First-principles data

formula	symmetry	system	method	remark	net magnetic moment [μB per atom]
Ca3FeO4	Pm-3m	-	GGA-PBEsol	-	0.50
CuCl4	C2/m	-	r2SCAN+D3(BJ)	-	0.20
rhombohedral Ta<sub>2</sub>Co<sub>3</sub>Au<sub>2</sub>(0001)	R-3m, No. 166	13.3-Å-thick slab	BEEF-vdW	-	0.18
tetragonal SmCoSb<sub>2</sub>(100)	P4/nmm, No. 129	4.3-Å-thick slab	vdW-DF2	-	1.32
tetragonal MnNiCu<sub>2</sub>(100)	I-4m2, No. 119	7.2-Å-thick slab	r2SCAN+rVV10	-	1.16
monoclinic Rh<sub>6</sub>CoPt<sub>2</sub>(100)	C2/m, No. 12	21.6-Å-thick slab	r2SCAN+rVV10	-	0.63
Mn3Fe	I4/mmm	(100) surface, 8.7 Å film	GGA-PBEsol	doubtful	0.35
monoclinic SrAgVTe<sub>3</sub>(001)	P2<sub>1</sub>/m, No. 11	9.4-Å-thick slab	HISS	-	0.33
Ca<sub>3</sub>MnGa<sub>3</sub>Ge<sub>2</sub>	-	(10-10) surface slab, ca. 12 Å thick, in the ordered crystal's own setting	r²SCAN	-	0.42
UCoP2	P4/nmm	(100) surface, 3.7 Å film	PBEsol+SOC	-	0.36
Mn2Ru4SbAs	P4/mmm	-	GGA-PBEsol	-	1.00
cubic ErTl	Pm-3m, No. 221	-	HLE17	-	1.16
triclinic CuV<sub>2</sub>O<sub>6</sub>(110)	P-1, No. 2	6.4-Å-thick slab	HISS	-	0.11
orthorhombic CrCoB(110)	Fmmm, No. 69	5.3-Å-thick slab	GGA-PBEsol	-	0.14
tetragonal Ba<sub>2</sub>CoN<sub>2</sub>(001)	I4/mmm, No. 139	6.3-Å-thick slab	HSE	-	0.20
double perovskite Ca2FeOsO6	P21/c	-	r²SCAN	doubtful: the run may have ended in a false, metastable or unconverged electronic or spin state	0.79